{"compound": "zinc-blende-type ZnO alloyed with Y, with cation-site fractions of 8.33% Y and 4.17% compensating vacancies", "system": "0 GPa, Zn42Y4O48 quasirandom supercell, single configuration", "method": "r²SCAN+rVV10", "remark": "not checked against measurements", "energy referenced to the wurtzite polymorph [meV per formula unit]": 7.4}
{"compound": "additional C atom in a-Ta4N5", "system": "no ZPVE, mean of per-cell values", "method": "PBEsol on rescaled r²SCAN geometries", "remark": "not checked against measurements; a most stable site has a host atom moved to another place, and a lower one may have been missed; an unconverged hop may be higher; a cell of the glass isn't fully settled; the settled glass's own saddles weren't calculated, which makes the barrier unsure; for H in metallic glasses such barriers are mostly above the measured ones; a learned potential made the glass", "diffusion barrier [eV]": 3.80}
{"compound": "ZrN", "space_group": "Fm-3m", "system": "Ir incorporated on the Zr sublattice (Ir_{Zr})", "method": "PBEsol on r²SCAN geometries", "remark": "not checked against measurements", "Ir impurity formation energy, referenced to bulk Ir and bulk Zr [eV]": 6.00}
{"compound": "scission of surface-bound Al(CH3)2 into surface-bound Al(CH3) and CH3 on Rh(100)", "method": "harmonic transition-state theory on RPBE//rev-vdW-DF2", "remark": "the saddle is mainly another motion than the bond's breaking", "log10(k_1/s⁻¹), forward step, T = 200 °C": 10.3, "log10(k_1/s⁻¹), forward step, T = 300 °C": 10.6, "log10(k_1/s⁻¹), forward step, T = 400 °C": 10.8, "log10(k_rev/s⁻¹) at 300 °C, per site at unit coverages": 3.4}
{"compound": "one Se atom on free-standing graphene with a trivacancy", "method": "transition-state theory on r²SCAN+rVV10", "remark": "not checked against measurements; bonds of the sheet break open; only between two bound sites, not for getting free; assumes that the spin changes freely; rough, by a factor of ten or more; no tunnelling", "log10 k (k in s⁻¹) for crossing the sheet's penetration barrier at 25 °C, starting from the landing site": -2.8, "log10 ν₀ for crossing through the sheet from the landing site, 25 °C (ν₀ in s⁻¹)": 12.7, "log10 k (k in s⁻¹) for crossing the sheet's penetration barrier at 400 °C, starting from the landing site": 5.8, "log10 ν₀ for crossing through the sheet from the landing site, 400 °C (ν₀ in s⁻¹)": 12.7}
{"compound": "adsorbate-free MgO(100)", "system": "reaction NH3 → NH2* + H* (dissociative adsorption), 1.41 nm² surface cell", "method": "r²SCAN+rVV10", "remark": "not checked against measurements", "E_ads before reaction (negative = bound) [eV]": -0.66}
{"compound": "amorphous Ga-Zn-O with Ga:Zn = 5:1", "system": "O atom (bonded to 2 Ga and 1 Zn at 1.83 to 1.91 Å) (the lower in coupling of 2 such), melt-quench model no. 6, without defects", "method": "r²SCAN with semicore states", "remark": "such values missed their lab check; a learned potential made the glass", "oxygen-17 quadrupolar coupling C_Q [MHz]": 4.90}
{"compound": "diamond cubic Si", "space_group": "Fd-3m", "system": "pair made of substitutional N and substitutional Sn (N_{Si}–Sn_{Si}), net magnetization 0 μB (q = +1), 1 μB (q = 0)", "method": "DD-r²SCAN", "remark": "such values missed their lab check", "vertical luminescence energy for conduction-band electron capture, initial defect charge +1 [eV]": 0.40, "E_abs for electron photoemission to the conduction band from q = 0 (vertical) [eV]": 0.87, "photon energy of vertical emission on hole capture at charge 0, if radiative [eV]": 0.28, "vertical optical transition energy for hole ionization at q = +1 [eV]": 0.75}
{"compound": "cristobalite-like GeSe2", "space_group": "I-42d", "system": "Cd incorporated on the Ge sublattice (Cd_{Ge})", "method": "HSE06", "remark": "a further charge may be stable", "most positive thermodynamically stable charge state [e]": 0.00, "lower limit of the stable charge states [e]": -2}
{"compound": "intermediate of the gas-phase ligand exchange Ru(dmpd)2 + AlCl3 → Ru(dmpd)Cl + Al(dmpd)Cl2", "system": "singlet, with both the old and the new bonds; dmpd: 2,4-dimethylpentadienyl", "method": "PW6B95-D3(BJ)//ωB97X-D3(BJ)", "remark": "not checked against measurements", "enthalpy relative to the separated reactants at 298 K [kJ mol⁻¹]": -68.4}
{"compound": "wurtzite GaN", "space_group": "P6_3mc", "system": "pair made of In incorporated on the Ga sublattice and Li incorporated on the Ga sublattice (In_{Ga}–Li_{Ga}), charge 0, spin 1, about C1 symmetry, nucleus: Li with 4 N at 1.91 to 2.26 Å, part of the defect, 2.26 Å from the atom with the most spin", "method": "HSE06", "isotropic HFCC of ⁷Li [MHz]": -6.60, "axial component b of the ⁷Li hyperfine tensor (A∥ = A_iso + 2b) [MHz]": -1.50, "e²qQ/h for ⁷Li [MHz]": 0.40, "EFG asymmetry parameter η": 0.38, "net unpaired spin inside the atomic Voronoi polyhedron [electrons]": 0.058, "PAW-sphere s spin population of the atom [electrons]": -0.001}
{"compound": "zinc-blende BP", "space_group": "F-43m", "system": "interstitial Ta atom (Ta_{i}), N_defect = 1e20 cm^-3, charge state +1, free-carrier scattering omitted", "method": "PBEsol (partly with r²SCAN force constants) + T-matrix and Boltzmann transport", "remark": "the same calculation in r2SCAN missed its lab check on dopants that give free carriers; from a small supercell, whose images affect the defect strongly", "phonon thermal conductivity degradation (T = 300 K) [%]": 85, "1/κ_defective − 1/κ_pristine at room temperature [m K/kW]": 11}
{"compound": "Nb at the Σ13 (31-40) symmetric tilt grain boundary about [0001] in hcp Ru", "system": "one solute per 0.83 nm² of boundary area", "method": "RPBE", "remark": "only its sign in r2SCAN was checked against measurements; the host has moments that may be an artifact", "Rice-Wang ΔW_sep per solute, no solute migration to a better surface site after cleavage (< 0 embrittling) [eV]": 0.43}
{"compound": "α-Ge", "system": "pair made of substitutional N and an interstitial O atom (N_{Ge}–O_{i}), at the measured lattice, charge 0, spin 1/2, about C1 symmetry, nucleus: Ge with 4 Ge at 2.44 to 2.45 Å, 2.45 Å from the atom with the most spin", "method": "DD-PBE0 on HSE06 geometries", "net unpaired spin inside the atomic Voronoi polyhedron [electrons]": 0.044}
{"compound": "single-layer NbOCl2 with the NbOI2-type structure", "system": "at -2% strain along the metal-oxygen chain axis with the other axis held, in a form with no polar shift, on the polar form's lattice", "method": "PBEsol", "remark": "not checked against measurements; it has no polar well", "relative energy vs. the polar state [meV per 8-atom cell]": 0.0}
{"compound": "the reaction Mo(C6H6)2* → Mo(cyclo[CCHCHCHCHCH])(C6H6)* + H* on Mo(111)", "method": "harmonic transition-state theory on r²SCAN+rVV10//rev-vdW-DF2", "remark": "the same calculation in rev-vdW-DF2 missed its lab check on barriers; an adsorbate's ring lies on the surface, and has nearly left its metal", "log10(k_rev/s⁻¹) at 300 °C, per site at unit coverages": -29.0}
{"compound": "amorphous InGaZnO4 with 6.9 OH per nm²", "system": "band of the rock of CH3 bonded to C (the 2nd highest in wavenumber of 3 such; 2 modes per cell) at the reacting site before the step O-SiH2(NHtBu)* + H2O → O-SiH2(OH)* + tBuNH2 (earlier: SiH2(NHtBu)2 binds at O-H and loses NHtBu as tBuNH2), 1.2 nm² cell", "method": "PBEsol", "remark": "not checked against measurements; one small patch, and a learned potential made the glass; rough, from few k-points", "integrated IR absorption intensity per cell, summed over both in-plane polarisations [km/mol]": 23}
{"compound": "glassy AlOF", "system": "ligand transfer F* + Ga(CH3)3 → CH3* + GaF(CH3)2, which hands CH3 to a top Al atom (originally bonded to 4 F and 2 O), 1.39 nm² surface cell", "method": "RPBE//r²SCAN+rVV10", "remark": "r2SCAN+rVV10 missed its lab check on barriers; a higher saddle may lie on the way; a lower path may exist; one site of one small amorphous model; the barrier may be largely the molecule's release from another site; the starting site has a lower form", "E(TS) − E(adsorbed state) [eV]": 0.76, "transition-state energy vs. reactants at infinite separation [eV]": 1.09, "reverse activation barrier relative to the adsorbed products [eV]": 0.09}
{"compound": "α-cristobalite SiO2(101) surface with 4.9 single silanol groups per nm²", "system": "band of the antisymmetric deformation of CH3 bonded to Si (6 modes per cell) at the reacting site before the step O-SiMe3* + MoO2Cl2 → O-MoO2Cl* + SiMe3Cl (earlier: SiMe3(NMe2) binds at O-H and loses NMe2 as HNMe2), cell area 1.6 nm²", "method": "r²SCAN+rVV10", "remark": "not checked against measurements", "infrared band strength per cell for out-of-plane polarisation [km/mol]": 9.4}
{"compound": "anatase TiO2", "space_group": "I4_1/amd", "system": "Co incorporated on the Ti sublattice (Co_{Ti}), charge +1, spin 1, about Cs symmetry, nucleus: O with 1 Co at 1.85 Å and 2 Ti at 1.97 Å, 1.85 Å from the atom with the most spin", "method": "r²SCAN on HSE06 geometries", "remark": "a lower, rearranged state exists; in a test radical the isotropic part was over 25% off the all-electron value", "¹⁷O Fermi contact term [MHz]": -4.32, "electron–nuclear dipolar coupling constant T for ¹⁷O (A∥ = A_iso + 2T) [MHz]": -2.98}
{"compound": "β-Ga2O3", "space_group": "C2/m", "system": "Li on Ga's site next to a vacancy of O, charge -1, spin 1/2, on the O site with 3 Ga at a mean 1.91 Å and the Ga site with 6 O at a mean 2.00 Å, about C1 symmetry, nucleus: Ga with 3 O at 1.85 to 1.90 Å, with the most spin", "method": "HSE06", "remark": "this charge is never the stable one; the isotropic part lacks core polarization", "A_iso(⁶⁹Ga) [MHz]": 3022, "anisotropic part (A∥ − a_iso)/2 of the ⁶⁹Ga hyperfine interaction [MHz]": 85.5}
{"compound": "amorphous Al2O3 surface with F at an areal density of 7.2 atoms/nm²", "system": "Cl atom (bonded to Cl) of intact adsorbed Cl2, θ = 0.90 nm⁻²", "method": "r²SCAN ΔSCF on r²SCAN+rVV10 geometries", "remark": "not checked against measurements; one small patch, and a learned potential made the glass; the surface is metastable, as it has a lower form; less sure, as electrons probably drifted into a level that the hole pulls down", "Cl 2p3/2 binding energy shift relative to Cl bonded to Cl in gas-phase Cl2 [eV]": -0.63, "final-state part of ΔBE(Cl 2p3/2) vs. Cl bonded to Cl in Cl2(g) [eV]": -1.46}
{"compound": "amorphous HfF4", "system": "ligand transfer F* + SiHCl(CH3)2 → H* + SiFCl(CH3)2, which hands H to a top Hf atom (originally bonded to 6 F), 1.39 nm² cell", "method": "RPBE//r²SCAN+rVV10", "remark": "r2SCAN+rVV10 missed its lab check on barriers; one site of one small amorphous model", "E(TS) − E(adsorbed state) [eV]": 1.16, "transition-state energy vs. reactants at infinite separation [eV]": 1.33, "reverse activation barrier relative to the adsorbed products [eV]": 0.14, "E_a,overall (largest rise from any state to a later one, incl. desorption) [eV]": 1.33}
{"compound": "BN", "space_group": "F-43m", "system": "pair made of a vacant B site and an interstitial H atom (Va_{B}–H_{i}), charge +1, spin 3/2, about C3v symmetry, nucleus: N with 1 H at 1.03 Å and 3 B at 1.56 Å, 2.78 Å from the atom with the most spin", "method": "PBEsol on HSE06 geometries", "remark": "a state with opposed spins is lower; not HSE06's ground state; not a gapped ground state in this method", "isotropic hyperfine parameter A_iso of ¹⁴N [MHz]": -0.69, "nitrogen-14 anisotropic hyperfine parameter (A∥ − a)/2 [MHz]": 0.54, "¹⁴N nuclear quadrupole coupling constant [MHz]": 0.61, "net unpaired spin inside the atomic Voronoi polyhedron [electrons]": 0.035}